First-principles data

HSE06 run on Ni4V3Si4 [Immm], Ge(Si) (8-fold site), 1 in 12 finished: density of states within about 0.4 eV of the Fermi energy = 0.266 states/eV per atom, near-E_F spin polarization = 2.10 %, largest local magnetic moment (spin contribution) = 2.060 μB
r²SCAN+D3(BJ) run on Ba3NF3 [P2_1/m], Se(N), 1 in 4 finished: substitution energy = -1.75 eV
HSE06 run on (11-20) La3P2S surface [P-3m1], 4.2 Å film finished: density of states within about 0.2 eV of the Fermi energy = 0.321 states/eV per atom
r²SCAN run on (110) AlRh4 surface [I4/m], 8.4 Å film finished: density of states within about 0.2 eV of the Fermi energy = 1.198 states/eV per atom
LDA run on GaFeZr4 [P4/mcc] finished: density of states within about 0.4 eV of the Fermi energy = 1.222 states/eV per atom
r²SCAN run on PdTa5 [P4/mmm], He(i)^{0}, 24-atom cell, from the pure elements finished: E_f = 3.29 eV
r²SCAN run on (110) Pd8W surface [I4/mmm], 11.6 Å film finished: mean NN distance = 2.679 Å, extent of the slab's atomic coordinates along the surface normal = 9.656 Å, minimum interatomic distance = 2.652 Å
GGA-PBEsol run on SrPd4Si4 [I4/m] finished: volume per atom = 17.5 Å³ per atom
HSE06 run on 4Hb-tantalum(IV) selenide [P6_3/mmc] finished: density of states within about 0.4 eV of the Fermi energy = 0.455 states/eV per atom
PET-OMat-S (machine-learned potential) run on Co2Cr2V3Ta [I4mm] finished: volume per atom = 12.8 Å³ per atom
GGA-PBEsol run on Ga2CoMn [I4/mmm], Cd(Ga), 1 in 16 finished: lattice parameter a = 3.867 Å, c-axis length = 6.657 Å, average distance from the dopant site to its 12 nearest neighbors = 2.672 Å, lattice volume change on a per-atom basis = 1.805 %
GGA-PBEsol run on Ti3Ir2NiGa3 [P-62m] (remark: without LO-TO splitting) finished: highest-frequency Γ mode without LO–TO splitting = 315 cm⁻¹
r²SCAN run on B20 AlPt [P2_13], Nb(Pt), 1 in 16 finished: lattice parameter a = 4.905 Å, average distance from the dopant site to its 7 nearest neighbors = 2.741 Å, lattice volume change on a per-atom basis = 1.616 %
PET-MAD-S 1.6+D3(BJ) (machine-learned potential) run on (110) CsClF surface [I4/mmm], 12.0 Å film finished: E_surf = 0.19 J/m²
r²SCAN run on (100) Al2NiNb surface [I-4m2], 3.8 Å film finished: mean NN distance = 2.516 Å, extent of the slab's atomic coordinates along the surface normal = 2.728 Å, minimum interatomic distance = 2.459 Å
r²SCAN run on (11-20) In3Te surface [R-3m], 6.2 Å film (remark: doubtful) finished: density of states within about 0.2 eV of the Fermi energy = 0.247 states/eV per atom
r²SCAN run on Sn3NbS8 [C2/m], two-dimensional structure, 1 layer (remark: doubtful) finished: work function φ = 5.76 eV
rev-vdW-DF2 run on (11-20) SnCu2P2 surface [P-3m1], 7.6 Å film finished: calculated band-gap energy = 0.00 eV
r²SCAN run on Sc2TiSnN [P4/mmm], P substituting for N, 1 in 6 finished: substitution energy = 2.36 eV
HSE06 run on (100) CrHf2Si2 surface [P4/mbm], 12.8 Å film finished: net magnetic moment μ = 0.56 μB per atom
r²SCAN run on La3NTeSe [P2_1/m] finished: volume per atom = 30.9 Å³ per atom
r²SCAN run on (11-20) GaAuS2 surface [R-3m], 3.6 Å film finished: calculated band-gap energy = 2.72 eV
r²SCAN+SOC run on ReMo2Se6 [Cm] (remark: doubtful: it includes the strain energy of another functional's geometry) finished: ΔE_f = -0.53 eV per atom
PET-OMat-S (machine-learned potential) run on (100) InPd2Pu2 surface [P4/mbm], 7.4 Å film (remark: not the ground state) finished: E_surf = 1.05 J/m²
GGA-PBEsol run on Pb7S4Se3 [P1] finished: lattice parameter a = 4.238 Å, cell parameter along the b axis = 4.238 Å, c-axis length = 21.17 Å
r²SCAN+D4 run on CuB2C8N8, neutral C vacancy (site 1 of 3) in a sheet, 19-atom cell (remark: doubtful) finished: VBM depth below vacuum = 7.91 eV
GGA-PBEsol run on ScPtGe [Pnma], (001) surface, 7.4 Å film finished: work function φ = 3.61 eV
r²SCAN run on Ca5Ge3 [I4/mcm], Sb(Ge) (8-fold site), 1 in 12 finished: lattice parameter a = 7.715 Å, c-axis length = 14.82 Å, average distance from the dopant site to its 8 nearest neighbors = 3.373 Å, lattice volume change on a per-atom basis = 0.719 %
LDA run on Al12Ru3Fe [Amm2] (remark: doubtful: it includes the strain energy of another functional's geometry) finished: ΔE_f = -0.44 eV per atom
r²SCAN+D3(BJ) run on TaOI2 [C2/m], two-dimensional structure, 2 layers (remark: doubtful) finished: harmonic average of the effective mass of holes over crystal directions = 1.067 m₀
HSE06 run on (11-20) Sn2MgAs2 surface [R-3m], 6.1 Å film finished: calculated lowest direct band-gap energy E_dir = 1.071 eV
HISS run on L12 Ru3Nb [Pm-3m], Pb(Ru), 1 in 24 finished: density of states within about 0.4 eV of the Fermi energy = 0.705 states/eV per atom